Simulation summary

Calculations on the reaction C4H9S* + H* → BuSH at a full inhibitor layer of butanethiol (bound by BuSH + OH* → C4H9S* + H2O; 2.7 per nm²) on amorphous TiO2 with 4.1 OH per nm² (1.46 nm² cell) with r2SCAN+rVV10 (remark: one patch of a glass that a learned potential made; the reference surface relaxed to a lower form) yield a dTS(H–S) of the bond formed in the reaction of 1.81 angstrom, a dTS(O–H) of the bond cleaved in the reaction of 1.10 angstrom, a dTS(S–Ti) of the bond cleaved in the reaction of 2.56 angstrom, a lower limit of the transition-state imaginary frequency of 355 cm⁻¹ and a zero-point energy (ZPE) correction to the activation barrier of -0.13 eV. Calculations on the reaction H2S(g) → SH* + H* (dissociative adsorption; SH goes to the In atom and H to the P atom) at two top atoms that surface each other across a trough (bare In and bare P) on InP(110) (clean surface) (1.47 nm² cell) with r2SCAN+rVV10 yield a surface-normal dipole of the simulation cell at the TS minus that of the surface before reaction (positive outwards) of -0.05 e Å and a change in the cell's outward dipole (with the products adsorbed, from the surface before the step) of -0.23 e Å. Calculations on the conversion of [B(OH)3] to [B(C2O4)(OH)(H2O)] in water with uptake of C2H2O4 and release of H2O (ligand, in any protonation state: oxalate) with ωB97M-V/SMD//B3LYP-D4 with no outer waters (remark: not checked against measurements, and ωB97M-V/SMD's mean absolute error on binding constants is 8.1 log units) yield a log Keq at 25 °C of -4.7 and a standard free energy of reaction (ΔG°_r, 25 °C) of 26.7 kJ mol⁻¹. Calculations on a Zn atom (neighbours O at 1.92, 1.94 and 2.09 Å; H at 1.76 Å; nearest metal Zn at 2.95 Å; 1.76 Å from the defect) at an O vacancy holding two H (charge +2; as one H on metal and a hydroxyl; the missing O was bonded to 3 In and 1 Zn; nearest metals Zn at 2.1 Å, In at 2.1 Å, In at 2.2 Å, In at 2.7 Å and Zn at 2.8 Å) in amorphous oxide of In and Zn in the atomic ratio 1:3 with r2SCAN meta-GGA (remark: not checked against measurements; a learned potential made the glass; without the cell's charged background, about 0.2 eV higher per unit of positive charge; with the core hole its sign may differ) yield an initial-state zinc 1s core-electron binding energy minus its mean value in the film without defects of 0.55 eV and a Zn 1s binding energy shift in the initial-state approximation, relative to the same atom without the defect of 0.39 eV. With r2SCAN+rVV10, we obtain for the removal of one surface atom as SiCl(g) on initially unpassivated, dimerized silicon (100) in the buckled p(2×2) structure, after taking up 3.4 HCl per nm² by adsorption (1.18 nm² cell) (remark: not checked against measurements; an upper bound) an energy of removal at the most favourable site found, using surface ligands where any are needed of 6.30 eV. Calculations on the Ru(10-11)-mediated conversion of the SiOC(CH3)(CHC(CH3)(O)) adsorbate to acetylacetonate and Si adspecies (acac: acetylacetonate) with harmonic transition-state theory on r2SCAN+rVV10//rev-vdW-DF2 (remark: the same calculation in rev-vdW-DF2 missed its lab check on barriers) yield a log10 of the rate constant of the forward reaction in s⁻¹ at 200 °C of 2.4, a log10 of the rate constant of the forward reaction in s⁻¹ at 300 °C of 4.4, a log10 of the rate constant of the forward reaction in s⁻¹ at 400 °C of 5.8 and a lg(k_rev/s⁻¹) at 300 °C, site-normalised, unit coverages of -0.9. With harmonic transition-state theory on RPBE//rev-vdW-DF2, we obtain for cyclo[CH(CH2CH3)CH2CH2CH2CH2CH2]* → cyclo[C(CH2CH3)CH2CH2CH2CH2CH2]* + H* on Mo(110) (remark: the reactant is unbound in this method, so this means little) a log10 of the rate constant of the forward reaction in s⁻¹ at 200 °C of -1.8, a log10 of the rate constant of the forward reaction in s⁻¹ at 300 °C of 0.6 and a log10 of the rate constant of the forward reaction in s⁻¹ at 400 °C of 2.3. With r2SCAN+rVV10, we obtain for a 3-atom Sn cluster on α-cristobalite SiO2(101) with 4.9 single silanols per nm² (lowest form found, unreacted with the surface) (remark: this method missed its lab check; the flat form isn't level) a cluster binding energy per atom vs. separated adatoms on the surface (positive = bound) of 1.26 eV, a binding energy of one atom to the rest of the adsorbed cluster, relative to an isolated adatom (positive if bound) of 2.14 eV and a mean adsorption energy per atom relative to free atoms (positive = exothermic) of 2.03 eV. With HSE06 hybrid DFT, we obtain for a Si atom (bonded to 4 O at 1.58 to 1.75 Å; 2.3 Å from the defect's centre; 2.5 Å into the amorphous SiO2 from the interface) at interstitial H (charge +1; 1.2 Å into the amorphous SiO2 from the interface) in a stack of SiO2 on Si(111) (remark: one small model of the interface; a lower structure may be missing) an IAO atomic charge of silicon in the electronic ground state of 1.84 e. With HSE06 on r2SCAN+rVV10 geometries, we obtain for polar orthorhombic (Pca21) ZrO2 with Ti on 6.25% of the cation sites ((001) film at -1% biaxial strain, one quasi-random Zr30Ti2O64 cell, uniform polarization reversal with the polar and spacer layers swapping roles) a calculated bandgap energy (at the transition state) of 4.83 eV. Calculations on hydrolytic Si–Si scission of SiH2(OH)-Si(SiH3)(GeH3)2, a cluster model for SiGe, in water (3 further explicit waters, in pure water, a second alternative to the lowest path found, associative path) with r2SCAN-D4/SMD//B3LYP-D4 (remark: this method missed its lab check; the vibrations don't confirm a saddle) yield a ΔG‡ at 25 °C (maximum rise in G from the reactants or any prior minimum) of 78.1 kJ mol⁻¹. Calculations on an O atom (neighbours Zn at 1.91 Å (which has 4 O), Zn at 1.93 Å (4 O), In at 2.03 Å (4 O); 2.35 Å from the defect) at interstitial H (charge 0; as H on metal; nearest metals Zn at 1.8 Å, Zn at 1.8 Å, In at 3.0 Å, In at 3.1 Å and Zn at 3.2 Å) in amorphous oxide of In and Zn in the atomic ratio 1:2 with HSE06 on r2SCAN geometries (remark: a learned potential made the glass; the structure isn't a minimum in HSE06; this form is never the stable one in HSE06) yield a site-projected s spin magnetisation (PAW sphere) of 0.007 electrons and an atomic p spin population (PAW sphere) of 0.108 electrons.